First-principles data

Compound  Case  Method  Remark  (+2/0) charge transition level above the VBM of GaAs [eV]
missing As atom with added H near the Al<sub>2</sub>O<sub>3</sub>-on-Ga-terminated-GaAs(001) interface  d = 1.7 Å into GaAs, measured from interface 1 (Al<sub>2</sub>O<sub>3</sub> on the upper, cation-terminated (001) face of GaAs)  HSE06 hybrid DFT  one site in one model; the passivant doesn't stay bonded at the defect; includes a wider rearrangement of the stack; its depth differs with its charge; this method missed its lab check  0.35